DFT results

At the PET-OMAD-S (machine-learned potential) level, Ir2Pb3 (P-3m1) shows a modulus of rigidity (Hill average) of 23.81 GPa, a Young's modulus (Voigt–Reuss–Hill average) of 66.51 GPa, an elastic constant C11 of 141.2 GPa, an elastic constant C12 of 96.00 GPa, an elastic constant C13 of 98.69 GPa and an elastic constant C33 of 109.1 GPa. According to PET-OMAD-S (machine-learned potential), Sr2Ag4ZnGe3 (P-4m2) has a modulus of rigidity (Hill average) of 21.65 GPa, a Young's modulus (Voigt–Reuss–Hill average) of 58.58 GPa, an elastic constant C11 of 101.3 GPa, an elastic constant C12 of 31.70 GPa, an elastic constant C13 of 61.11 GPa and an elastic constant C33 of 92.82 GPa. According to SevenNet-0 (machine-learned potential), Pt4Ti (R-3m, #166) has a modulus of rigidity (Hill average) of 24.02 GPa, a Young's modulus (Voigt–Reuss–Hill average) of 68.51 GPa, an elastic constant C11 of 201.3 GPa, an elastic constant C12 of 148.9 GPa, an elastic constant C13 of 114.2 GPa and an elastic constant C33 of 234.6 GPa. According to PET-OMat-S (machine-learned potential), FeMn3Nb2Ta2 (Pmm2, #25) (2 + 2 superlattice) has a modulus of rigidity (Hill average) of 88.09 GPa, a Young's modulus (Voigt–Reuss–Hill average) of 231.4 GPa, a maximum zone-centre phonon frequency ω_max of the modelled cell of 267.6 cm^-1, a Poisson's ratio from the Hill-averaged bulk and shear moduli of 0.314, a v_L (polycrystal) of 5.414 km s⁻¹ and a polycrystalline shear wave velocity of 2.822 km s⁻¹. According to MACE-MPA-0 (machine-learned potential), In2CaSr2Sb4 (C2/m, #12) has a modulus of rigidity (Hill average) of 11.35 GPa, a Young's modulus (Voigt–Reuss–Hill average) of 29.75 GPa, a maximum zone-centre phonon frequency ω_max of the modelled cell of 169.4 cm^-1, a Poisson's ratio from the Hill-averaged bulk and shear moduli of 0.311, a v_L (polycrystal) of 2.806 km s⁻¹ and a polycrystalline shear wave velocity of 1.470 km s⁻¹. According to MACE-MPA-0+D3(BJ) (machine-learned potential), SrBaOTe (Pma2, #28) (2 + 2 superlattice) has a modulus of rigidity (Hill average) of 13.14 GPa, a Young's modulus (Voigt–Reuss–Hill average) of 35.26 GPa, a Poisson's ratio from the Hill-averaged bulk and shear moduli of 0.342, a v_L (polycrystal) of 3.240 km s⁻¹, a polycrystalline shear wave velocity of 1.588 km s⁻¹ and an elastic Debye temperature θ_D of 172.1 K. According to PET-OMat-S (machine-learned potential), FeCoYSiGe (P-4m2, #115) (1 + 1 superlattice) has a modulus of rigidity (Hill average) of 82.42 GPa, a Young's modulus (Voigt–Reuss–Hill average) of 205.3 GPa, a Poisson's ratio from the Hill-averaged bulk and shear moduli of 0.246, a v_L (polycrystal) of 6.097 km s⁻¹, a polycrystalline shear wave velocity of 3.540 km s⁻¹ and an elastic Debye temperature θ_D of 470.4 K. At the PET-OMat-S (machine-learned potential) level, GaRhMo3V3 (R3, #146) (1 + 1 superlattice) shows a modulus of rigidity (Hill average) of 89.27 GPa, a Young's modulus (Voigt–Reuss–Hill average) of 234.3 GPa, a maximum zone-centre phonon frequency ω_max of the modelled cell of 283.3 cm^-1, a Poisson's ratio from the Hill-averaged bulk and shear moduli of 0.312, a v_L (polycrystal) of 6.105 km s⁻¹ and a polycrystalline shear wave velocity of 3.190 km s⁻¹. At the MACE-MPA-0 (machine-learned potential) level, Ti6InSn (P21/m) (2 + 2 superlattice) shows a modulus of rigidity (Hill average) of 31.41 GPa, a Young's modulus (Voigt–Reuss–Hill average) of 86.68 GPa, a Poisson's ratio from the Hill-averaged bulk and shear moduli of 0.380, a v_L (polycrystal) of 5.206 km s⁻¹, a polycrystalline shear wave velocity of 2.291 km s⁻¹ and an elastic Debye temperature θ_D of 293.4 K. At the PET-OMat-S (machine-learned potential) level, CoNi3Se2S2 (Cmm2) (1 + 1 superlattice) shows a modulus of rigidity (Hill average) of 16.29 GPa, a Young's modulus (Voigt–Reuss–Hill average) of 42.96 GPa, a maximum zone-centre phonon frequency ω_max of the modelled cell of 334.7 cm^-1, a Poisson's ratio from the Hill-averaged bulk and shear moduli of 0.319, a v_L (polycrystal) of 3.397 km s⁻¹ and a polycrystalline shear wave velocity of 1.753 km s⁻¹. According to PET-OMat-S (machine-learned potential), TaNbFe4Pt2 (P4/mmm) (1 + 1 superlattice) has a modulus of rigidity (Hill average) of 78.81 GPa, a Young's modulus (Voigt–Reuss–Hill average) of 183.0 GPa, an elastic constant C11 of 165.4 GPa, an elastic constant C12 of 98.09 GPa, an elastic constant C13 of 49.02 GPa and an elastic constant C33 of 117.7 GPa. At the PET-MAD-S 1.6 (machine-learned potential) level, GaAlPdLa (Amm2, #38) (1 + 1 superlattice) shows a modulus of rigidity (Hill average) of 24.69 GPa, a Young's modulus (Voigt–Reuss–Hill average) of 66.37 GPa, a maximum zone-centre phonon frequency ω_max of the modelled cell of 268.9 cm^-1, a Poisson's ratio from the Hill-averaged bulk and shear moduli of 0.344, a v_L (polycrystal) of 3.970 km s⁻¹ and a polycrystalline shear wave velocity of 1.935 km s⁻¹. According to MACE-MPA-0 (machine-learned potential), PtNiCo2Hf4 (P-1, #2) (2 + 2 superlattice) has a modulus of rigidity (Hill average) of 44.62 GPa, a Young's modulus (Voigt–Reuss–Hill average) of 121.5 GPa, a Poisson's ratio from the Hill-averaged bulk and shear moduli of 0.362, a v_L (polycrystal) of 3.922 km s⁻¹, a polycrystalline shear wave velocity of 1.824 km s⁻¹ and an elastic Debye temperature θ_D of 238.8 K. According to MACE-MPA-0 (machine-learned potential), CoIn2 (I4/mcm) has a modulus of rigidity (Hill average) of 43.08 GPa, a Young's modulus (Voigt–Reuss–Hill average) of 107.7 GPa, an elastic constant C11 of 139.7 GPa, an elastic constant C12 of 64.98 GPa, an elastic constant C13 of 36.42 GPa and an elastic constant C33 of 106.7 GPa. According to PET-MAD-S 1.6 (machine-learned potential), Al2InNP2 (P3m1, #156) has a modulus of rigidity (Hill average) of 48.73 GPa, a Young's modulus (Voigt–Reuss–Hill average) of 124.7 GPa, an elastic constant C11 of 171.1 GPa, an elastic constant C12 of 57.93 GPa, an elastic constant C13 of 49.18 GPa and an elastic constant C33 of 191.9 GPa. According to PET-OMat-S (machine-learned potential), PtPdNi2Si2 (P2_1/m, #11) (2 + 2 superlattice) has a modulus of rigidity (Hill average) of 61.33 GPa, a Young's modulus (Voigt–Reuss–Hill average) of 166.5 GPa, a Poisson's ratio from the Hill-averaged bulk and shear moduli of 0.357, a v_L (polycrystal) of 5.198 km s⁻¹, a polycrystalline shear wave velocity of 2.449 km s⁻¹ and an elastic Debye temperature θ_D of 350.3 K. At the PET-OMat-S (machine-learned potential) level, Ni3Co3Ir4 (Pmmn, #59) (2 + 2 superlattice) shows a modulus of rigidity (Hill average) of 121.7 GPa, a Young's modulus (Voigt–Reuss–Hill average) of 306.5 GPa, a Poisson's ratio from the Hill-averaged bulk and shear moduli of 0.259, a v_L (polycrystal) of 4.987 km s⁻¹, a polycrystalline shear wave velocity of 2.844 km s⁻¹ and an elastic Debye temperature θ_D of 406.8 K. At the MACE-MPA-0 (machine-learned potential) level, CoRuIrMgC (Pmmm, #47) (1 + 1 superlattice) shows a modulus of rigidity (Hill average) of 101.5 GPa, a Young's modulus (Voigt–Reuss–Hill average) of 262.1 GPa, a maximum zone-centre phonon frequency ω_max of the modelled cell of 514.2 cm^-1, a Poisson's ratio from the Hill-averaged bulk and shear moduli of 0.292, a v_L (polycrystal) of 5.770 km s⁻¹ and a polycrystalline shear wave velocity of 3.130 km s⁻¹. According to PET-OMat-S (machine-learned potential), Zn2Ni2SrBaSi2Ge2 (C222, #21) (1 + 1 superlattice) has a modulus of rigidity (Hill average) of 36.11 GPa, a Young's modulus (Voigt–Reuss–Hill average) of 92.01 GPa, a maximum zone-centre phonon frequency ω_max of the modelled cell of 327.5 cm^-1, a Poisson's ratio from the Hill-averaged bulk and shear moduli of 0.274, a v_L (polycrystal) of 4.457 km s⁻¹ and a polycrystalline shear wave velocity of 2.486 km s⁻¹. According to SevenNet-0 (machine-learned potential), Zn4S2SeTe (I-4, #82) has a modulus of rigidity (Hill average) of 19.09 GPa, a Young's modulus (Voigt–Reuss–Hill average) of 51.58 GPa, an elastic constant C11 of 73.66 GPa, an elastic constant C12 of 50.23 GPa, an elastic constant C13 of 49.98 GPa and an elastic constant C33 of 72.05 GPa. According to EAM (force field), Ni2AuCuCo (Pmn2_1, #31) (2 + 2 superlattice) has a modulus of rigidity (Hill average) of 42.33 GPa, a Young's modulus (Voigt–Reuss–Hill average) of 114.3 GPa, a Poisson's ratio from the Hill-averaged bulk and shear moduli of 0.351, a v_L (polycrystal) of 3.963 km s⁻¹, a polycrystalline shear wave velocity of 1.901 km s⁻¹ and an elastic Debye temperature θ_D of 275.0 K. At the DFT-r2SCAN level, Pb2Ba (P-3m1, #164) shows a modulus of rigidity (Hill average) of 16.98 GPa, a Young's modulus (Voigt–Reuss–Hill average) of 43.54 GPa, an elastic constant C11 of 63.72 GPa, an elastic constant C12 of 21.23 GPa, an elastic constant C13 of 24.17 GPa and an elastic constant C33 of 39.45 GPa. At the PET-OMat-S (machine-learned potential) level, Co2Cr2SiGe (P-3m1, #164) (2 + 2 superlattice) shows a modulus of rigidity (Hill average) of 59.44 GPa, a Young's modulus (Voigt–Reuss–Hill average) of 159.7 GPa, a Poisson's ratio from the Hill-averaged bulk and shear moduli of 0.344, a v_L (polycrystal) of 5.751 km s⁻¹, a polycrystalline shear wave velocity of 2.808 km s⁻¹ and an elastic Debye temperature θ_D of 412.0 K. According to SevenNet-0 (machine-learned potential), NiGe2 (Pnnm, #58) has a modulus of rigidity (Hill average) of 22.09 GPa, a Young's modulus (Voigt–Reuss–Hill average) of 62.25 GPa, a maximum zone-centre phonon frequency ω_max of the modelled cell of 260.5 cm^-1, a Poisson's ratio from the Hill-averaged bulk and shear moduli of 0.409, a v_L (polycrystal) of 4.509 km s⁻¹ and a polycrystalline shear wave velocity of 1.771 km s⁻¹. At the PET-MAD-S 1.6 (machine-learned potential) level, GaAlOs8 (P4/m, #83) (1 + 1 superlattice) shows a modulus of rigidity (Hill average) of 159.3 GPa, a Young's modulus (Voigt–Reuss–Hill average) of 409.9 GPa, a Poisson's ratio from the Hill-averaged bulk and shear moduli of 0.287, a v_L (polycrystal) of 5.274 km s⁻¹, a polycrystalline shear wave velocity of 2.883 km s⁻¹ and an elastic Debye temperature θ_D of 396.9 K. At the MACE-MPA-0 (machine-learned potential) level, In2Mg4CaSrO2 (P4/mmm, #123) (1 + 1 superlattice) shows a modulus of rigidity (Hill average) of 26.73 GPa, a Young's modulus (Voigt–Reuss–Hill average) of 68.79 GPa, an elastic constant C11 of 63.71 GPa, an elastic constant C12 of 52.29 GPa, an elastic constant C13 of 38.31 GPa and an elastic constant C33 of 102.5 GPa. According to SevenNet-l3i5 (machine-learned potential), AuAgSr4O4F2 (C2/m, #12) has a modulus of rigidity (Hill average) of 15.52 GPa, a Young's modulus (Voigt–Reuss–Hill average) of 42.62 GPa, a maximum zone-centre phonon frequency ω_max of the modelled cell of 517.0 cm^-1, a Poisson's ratio from the Hill-averaged bulk and shear moduli of 0.373, a v_L (polycrystal) of 3.806 km s⁻¹ and a polycrystalline shear wave velocity of 1.712 km s⁻¹. According to PET-OMat-S (machine-learned potential), NiIrHfSi3 (R3m, #160) has a modulus of rigidity (Hill average) of 48.45 GPa, a Young's modulus (Voigt–Reuss–Hill average) of 132.2 GPa, an elastic constant C11 of 233.6 GPa, an elastic constant C12 of 123.3 GPa, an elastic constant C13 of 121.7 GPa and an elastic constant C33 of 268.6 GPa. According to rigid-ion Morse (force field), Ca2SiGeO6 (Fm-3m, #225) (1 + 1 superlattice) has a modulus of rigidity (Hill average) of 114.9 GPa, a Young's modulus (Voigt–Reuss–Hill average) of 294.5 GPa, a Poisson's ratio from the Hill-averaged bulk and shear moduli of 0.281, a v_L (polycrystal) of 9.099 km s⁻¹, a polycrystalline shear wave velocity of 5.020 km s⁻¹ and an elastic Debye temperature θ_D of 771.0 K. At the MACE-MPA-0 (machine-learned potential) level, Al3Fe4Si (P4/mmm, #123) shows a modulus of rigidity (Hill average) of 108.6 GPa, a Young's modulus (Voigt–Reuss–Hill average) of 269.4 GPa, an elastic constant C11 of 295.3 GPa, an elastic constant C12 of 123.5 GPa, an elastic constant C13 of 127.6 GPa and an elastic constant C33 of 221.4 GPa. At the MACE-MPA-0 (machine-learned potential) level, Al4RhPd (P4/mmm, #123) (1 + 1 superlattice) shows a modulus of rigidity (Hill average) of 35.10 GPa, a Young's modulus (Voigt–Reuss–Hill average) of 94.93 GPa, a Poisson's ratio from the Hill-averaged bulk and shear moduli of 0.352, a v_L (polycrystal) of 5.475 km s⁻¹, a polycrystalline shear wave velocity of 2.615 km s⁻¹ and an elastic Debye temperature θ_D of 339.8 K. At the PET-MAD-S 1.6 (machine-learned potential) level, Pb2SeS (P4/mmm, #123) (3 + 3 superlattice) shows a modulus of rigidity (Hill average) of 24.48 GPa, a Young's modulus (Voigt–Reuss–Hill average) of 63.43 GPa, a Poisson's ratio from the Hill-averaged bulk and shear moduli of 0.295, a v_L (polycrystal) of 3.300 km s⁻¹, a polycrystalline shear wave velocity of 1.778 km s⁻¹ and an elastic Debye temperature θ_D of 194.2 K.